We ran PET-MAD-S 1.6 (machine-learned potential) on YZr₅Zn₆ [Immm] and found that its shear modulus (Hill average) is 17.08 GPa, its Young's modulus (Hill average) is 48.30 GPa, its Poisson's ratio (Hill average) is 0.414, its longitudinal speed of sound in a polycrystal is 4.132 km/s, its transverse speed of sound in a polycrystal is 1.581 km/s and its elastic Debye temperature is 200.1 K.
We ran PBEsol on La₂SnO₅ [Pbam] and found that its shear modulus (Hill average) is 67.93 GPa, its Young's modulus (Hill average) is 178.4 GPa, its Poisson's ratio (Hill average) is 0.313, its longitudinal speed of sound in a polycrystal is 5.810 km/s, its transverse speed of sound in a polycrystal is 3.030 km/s and its elastic Debye temperature is 425.3 K.
When La₄PSbAs₂ [Cmmm] is calculated with SevenNet-l3i5 (machine-learned potential), the shear modulus (Hill average) is 31.88 GPa, the Young's modulus (Hill average) is 82.08 GPa, the highest zone-centre vibration of the computed cell is 211.4 cm⁻¹, the energy of mixing from La4PAs3 and La4PSb3 in the Cmmm structure is 8.729 meV/atom, the Poisson's ratio (Hill average) is 0.287 and the longitudinal speed of sound in a polycrystal is 4.279 km/s.
We ran MACE-MPA-0+D3(BJ) (machine-learned potential) on HgZn₄Te₅ [Imm2] and found that its shear modulus (Hill average) is 18.09 GPa, its Young's modulus (Hill average) is 48.43 GPa, its Poisson's ratio (Hill average) is 0.338, its longitudinal speed of sound in a polycrystal is 3.476 km/s, its transverse speed of sound in a polycrystal is 1.719 km/s and its elastic Debye temperature is 185.2 K.
We ran PET-OMat-S (machine-learned potential) on Rh₄CoNi₄ [I4/mmm] and found that its shear modulus (Hill average) is 100.7 GPa, its Young's modulus (Hill average) is 257.9 GPa, its elastic constant C11 is 371.1 GPa, its elastic constant C12 is 71.52 GPa, its elastic constant C13 is 148.2 GPa and its elastic constant C33 is 291.1 GPa.
When BeZnCd₄Te₆ [Cm] is calculated with PET-MAD-S 1.6 (machine-learned potential), the shear modulus (Hill average) is 17.24 GPa, the Young's modulus (Hill average) is 45.53 GPa, the highest zone-centre vibration of the computed cell is 403.3 cm⁻¹, the energy of mixing from BeCd2Te3 and ZnCd2Te3 in the Cmc21 structure is 0.736 meV/atom, the Poisson's ratio (Hill average) is 0.321 and the longitudinal speed of sound in a polycrystal is 3.394 km/s.
When LiLuS₂ [R3̄m] is calculated with r2SCAN, the shear modulus (Hill average) is 35.28 GPa, the Young's modulus (Hill average) is 86.98 GPa, the elastic constant C11 is 131.0 GPa, the elastic constant C12 is 31.98 GPa, the elastic constant C13 is 22.14 GPa and the elastic constant C33 is 85.98 GPa.
When AlB₂AsPSb [Cm] is calculated with HSE06, the shear modulus (Hill average) is 78.14 GPa, the Young's modulus (Hill average) is 187.9 GPa, the energy of mixing from AlB2P2Sb and AlB2As2Sb in the P3m1 structure is 1.108 meV/atom, the Poisson's ratio (Hill average) is 0.203, the Vickers hardness (empirical estimate) is 11.80 GPa and the longitudinal speed of sound in a polycrystal is 6.897 km/s.
When Co2NiPt2 [Amm2] is calculated with EAM (force field), the shear modulus (Hill average) is 59.45 GPa, the Young's modulus (Hill average) is 162.9 GPa, the highest zone-centre vibration of the computed cell is 263.2 cm⁻¹, the energy of mixing from Co2Pt3 and Co2Ni3 in the I4/mmm structure is -42.92 meV/atom, the Poisson's ratio (Hill average) is 0.370 and the longitudinal speed of sound in a polycrystal is 4.364 km/s.
When MoPt₂Ag [P4/mmm] is calculated with PET-MAD-S 1.6 (machine-learned potential), the shear modulus (Hill average) is 78.84 GPa, the Young's modulus (Hill average) is 203.2 GPa, the elastic constant C11 is 292.6 GPa, the elastic constant C12 is 59.36 GPa, the elastic constant C13 is 126.5 GPa and the elastic constant C33 is 232.9 GPa.
We ran PET-MAD-S 1.6 (machine-learned potential) on ZrW₄Mo₅ [P4/mmm] and found that its shear modulus (Hill average) is 88.77 GPa, its Young's modulus (Hill average) is 231.1 GPa, its elastic constant C11 is 348.9 GPa, its elastic constant C12 is 132.9 GPa, its elastic constant C13 is 116.2 GPa and its elastic constant C33 is 324.3 GPa.
We ran PET-OMat-S (machine-learned potential) on Zr₃N₂ [R3m] (remark: doubtful: the cell is unstable against strain in DFT) and found that its shear modulus (Hill average) is 57.90 GPa, its Young's modulus (Hill average) is 155.5 GPa, its elastic constant C11 is 302.4 GPa, its elastic constant C12 is 95.50 GPa, its elastic constant C13 is 92.23 GPa and its elastic constant C33 is 316.7 GPa.